First-principles data

| crystal | space group | case | theory | remark | result | experiment |
|---|---|---|---|---|---|---|
| trigonal W5V5Ti2 | P3m1, #156 | substitutional tantalum impurity at the vanadium site (next to 2 Ti, 3 V and 9 W), 1/15 substitution | HSE06 | - | density of states within about 0.4 eV of the Fermi level 0.882 states/eV per atom | - |
| C15 Cr2Ti | - | substitutional hafnium impurity at the titanium site, 1/8 substitution | HSE06 | - | substitution energy 0.33 eV | - |
| rhombohedral SnZnF6 | R-3, #148 | - | HSE06 | - | theoretical widest gap near the Fermi level 6.346 eV; theoretical gap between filled and empty levels 6.346 eV | - |
| orthorhombic GaInSb2 | Pmc21, #26 | (010)-oriented surface, 7.7 Å thick film | HISS | - | theoretical smallest direct gap 1.356 eV | bulk Ga0.5In0.5Sb (alloy, F-43m): band gap 0.34 eV |
| rhombohedral SnInAlMgO6 | R3, #146 | - | r2SCAN | - | theoretical band gap 3.31 eV | - |
| TaMo3Ge7Si | Pm | - | r2SCAN+SOC | - | density of states within about 0.4 eV of the Fermi level 0.223 states/eV per atom | - |
| monoclinic Hf4S3Se5 | Pm, #6 | substitutional bismuth impurity at the selenium site (site 2 of 5), 1/10 substitution | CAM-B3LYP | doubtful: the step to a band edge, which was taken from another method's bands, may not hold here | theoretical gap between filled and empty levels 0.000 eV | - |
| Zn8SSe7 | P3m1 | P substituting for Se (site 3 of 7), 1 in 21 | LDA | - | theoretical widest gap near the Fermi level 0.949 eV; theoretical gap between filled and empty levels 0.000 eV | - |
| BaBiBO4 | C2/m | - | HSE03 | - | electron effective mass 0.76 m_e | - |
| FeCo4PdPt5Cu | Pm | - | r2SCAN+rVV10 | - | density of states within about 0.4 eV of the Fermi level 0.711 states/eV per atom; spin polarisation near the Fermi level -56.63 %; largest spin moment on one atom 3.350 μB | - |
| Cd3Zn2Se2Te3 | R3m | - | HSE06 | - | theoretical band gap 1.20 eV | - |
| monoclinic AuKCl2 | C2/m, #12 | - | GAM | - | formation energy -1.16 eV/atom | - |
| AlB2-type TiB2 | P6/mmm | Pt substituting for Ti, 1 in 8 | optB88-vdW | - | density of states within about 0.4 eV of the Fermi level 0.207 states/eV per atom | - |
| FeRh5Ga4 | P4/mmm | (110) surface, 6.3 Å film | BEEF-vdW | - | magnetic moment 0.42 μB/atom | - |
| trigonal PtHfS2Se2 | P-3m1, #164 | substitutional antimony impurity at the selenium site, 1/8 substitution | LDA | doubtful: it includes the strain energy of another functional's geometry | substitution energy 0.96 eV | - |
| rhombohedral Pt3SrBa3 | R-3, #148 | (11-20)-oriented surface, 9.3 Å thick film | r2SCAN+SOC | - | work function 2.35 eV | - |
| ScRuAl5 | P4/mmm | Au substituting for Ru, 1 in 4 | HSE06 | doubtful: it includes the strain energy of another functional's geometry | substitution energy 1.09 eV | - |
| orthorhombic GaLaCaSi | Amm2, #38 | substitutional tin impurity at the silicon site, 1/7 substitution | r2SCAN | - | substitution energy -0.10 eV | - |
| orthorhombic AlAuS2 | Ibam, #72 | - | rev-vdW-DF2 | - | formation energy -0.80 eV/atom | - |
| tetragonal Ga5NiU | P4/mmm, #123 | neutral antisite nickel on the gallium sublattice (12-fold site), 28-atom cell, μi = μi(pure element) | LDA | not the ground state; doubtful: it includes the strain energy of another functional's geometry | formation energy 0.55 eV | - |
| hexagonal Y4ZnC2Bi | P-6m2, #187 | (11-20)-oriented surface, 3.6 Å thick film | MACE-MPA-0 (machine-learned potential) | - | surface energy 0.78 J/m2 | - |
| Ir2Cu3Al5 | C2/m | - | HSE06 | - | volume 14.5 Å³/atom | - |
| rutile SnO2 | P42/mnm, #136 | substitutional nickel impurity at the tin site, 1/8 substitution | PBEsol+DMFT | - | largest lasting moment of a d shell in the paramagnet 0.067 μB; largest instantaneous moment of a d shell 1.192 μB | - |
| monoclinic PdGeBi | C2/m, #12 | (100)-oriented surface, 8.8 Å thick film | HISS | - | theoretical band gap 0.00 eV | - |
| orthorhombic AlNiRhY2 | Imm2, #44 | (100)-oriented surface, 6.2 Å thick film | HSE06 | doubtful: it includes the strain energy of another functional's geometry | surface energy 1.43 J/m2 | - |
| cubic Ga2PdRu | Fm-3m, #225 | substitutional iron impurity at the ruthenium site, 1/8 substitution | PBEsol+DMFT | - | largest lasting moment of a d shell in the paramagnet 1.111 μB; largest instantaneous moment of a d shell 1.964 μB | - |
| La5P4As | - | (001) film, about 11 Å thick ({110} on the underlying cubic axes) | PBEsol | - | density of states within about 0.2 eV of the Fermi level 0.364 states/eV per atom | - |
| triclinic Ni5RhCo5 | P1, #1 | - | HSE06 | doubtful: it includes the strain energy of another functional's geometry | energy of mixing from Rh6Ni5 and Co6Ni5 in the P-1 structure -7.265 meV/atom | - |
| PtPd4Cu4 | I4/mmm | neutral Pt-on-Cu antisite, 27-atom cell, from the pure elements | HSE06 | doubtful: it includes the strain energy of another functional's geometry | formation energy 0.25 eV | - |
| Hf3Ru2Ni | P4/mmm | (110) surface, 4.5 Å film | PBEsol | - | surface energy 2.03 J/m2 | - |
| tetragonal BiVHf | I4/mmm, #139 | - | PBEsol | - | magnetic moment 0.20 μB/atom | - |
| antifluorite Li2S | - | (110)-oriented surface, 8.0 Å thick film | WC | doubtful: it includes the strain energy of another functional's geometry | surface energy 0.57 J/m2 | - |